Computed values

Q: What does r2SCAN+rVV10 give for SrMnGe [P4/nmm]?
A: The net magnetic moment μ is 0.00 μB/atom.

Q: What does DFT-r2SCAN give for Th2(CN2)N2 [P63/mmc]?
A: The net magnetic moment μ is 0.00 μB/atom.

Q: What does DFT-r2SCAN give for LuScAl2 [Fm-3m]?
A: The net magnetic moment μ is 0.00 μB/atom.

Q: What does r2SCAN+rVV10 give for CdAlSbTe [Cc]?
A: The net magnetic moment μ is 0.00 μB/atom.